Computed values

Crystal	Space group	Method	ΔEf [eV per atom]
Be3Co4Si	No. 139	r²SCAN	-0.38
RhCaF7	No. 2	r²SCAN	-2.44
Cu3K3P2	No. 166	GGA-PBE	-0.35
cubic perovskite lead metagermanate	-	r²SCAN	-1.47
HfNiLu2O6	No. 14	r2SCAN+U	-3.33
K3Ag3As2	R-3m	r²SCAN	-0.45
BeMn4B3	No. 6	r²SCAN	-0.34
NiFeO(AsO4)	P-1	HSE06	-1.51
FeMnLiO3	No. 21	PBE+U	-1.95
Co4ZrGe2	No. 136	r²SCAN	-0.29
CrMnCdO4	No. 91	r2SCAN+U	-1.97
ZnMg2Li3N3	No. 119	r²SCAN	-0.65